HfZr3CN3 [Amm2, No. 38] by PET-OMAD-S (machine-learned potential) -> volume 11.9 A^3/atom